Calculations on tetragonal SrRh2Si2 (I4/mmm) with DFT-r2SCAN yield a net magnetization of 0.00 μ_B/atom.